Computed values

Calculations on WVC2 in P31m with LDA yield a density of states within about 0.4 eV of the Fermi energy of 0.388 states/eV per atom.
With optB88-vdW, we obtain for W3RuCN in C2 a density of states within about 0.4 eV of the Fermi energy of 0.517 states/eV per atom.
With r2SCAN, we obtain for Fe4AsP in Imma (remark: not the ground state) a density of states within about 0.4 eV of the Fermi energy of 0.609 states/eV per atom, a spin polarisation near the Fermi level of -40.92 % and a largest atomic spin magnetic moment of 2.972 μB.
In experiments on unstrained PtMn (P4/mmm), the ordered moment is 4.3 μB (for Mn, atomically ordered). Calculations on PtMn in P4/mmm (under uniaxial strain of -0.8% in the [001] direction) with LDA (VWN) (remark: doubtful: the run may have ended in a false, metastable or unconverged electronic or spin state) yield a density of states within about 0.4 eV of the Fermi energy of 0.625 states/eV per atom and a largest atomic spin magnetic moment of 3.566 μB.
Calculations on Zr4S3Se2Te3 in P3m1 (on the lattice of Mo4S3Se2Te3) with rVV10 yield a density of states within about 0.4 eV of the Fermi energy of 0.659 states/eV per atom.
With HSE06, we obtain for LaSnP2 in P4/mmm (remark: doubtful) a density of states within about 0.4 eV of the Fermi energy of 0.290 states/eV per atom.
Calculations on LaEu3Po4 in Pm-3m with r2SCAN yield a density of states within about 0.4 eV of the Fermi energy of 0.616 states/eV per atom, a spin polarisation near the Fermi level of 53.03 %, a Voigt–Reuss–Hill shear modulus of 22.56 GPa, a VRH Young's modulus of 56.34 GPa, a maximum zone-centre vibrational frequency of the computational cell of 114.5 cm-1 and a largest atomic spin magnetic moment of 6.976 μB.
With BEEF-vdW, we obtain for V3CN2 in Ima2 (constrained to the Ta3CN2 lattice) a density of states within about 0.4 eV of the Fermi energy of 0.469 states/eV per atom.